| crystal | method | remark | segregation energy from the same defect in bulk TaN (negative if bound) [eV] |
|---|---|---|---|
| migration of H interstitials along the (10-12) twin boundary in TaN with the WC structure | r2SCAN meta-GGA | not checked against measurements | -1.31 |